Within BEEF-vdW, Au8Ga2Sb (C2/m, monoclinic) (remark: doubtful: it includes the strain energy of another functional's geometry) is found to have a heat of formation of 0.02 eV/atom.